{"compound": "Y_Al defect near the interface between amorphous Al2O3 and the amorphous In3GaZn2O8 beneath it", "system": "a-In3GaZn2O8 side, 0.5 Å from interface 1, site with 5 O nearest neighbors", "method": "HSE06", "remark": "one site in one model; shallow levels aren't counted", "thermodynamically stable charge state for all Fermi levels in the gap of amorphous In3GaZn2O8 [e]": 0.00}
{"compound": "Sn on In's site near the interface of amorphous HfO2 on amorphous In3GaZn2O8", "system": "1.5 Å into the amorphous In3GaZn2O8 from interface 1", "method": "HISS", "remark": "one site in one model; shallow levels aren't counted", "thermodynamically stable charge state for all Fermi levels in the gap of amorphous In3GaZn2O8 [e]": 1}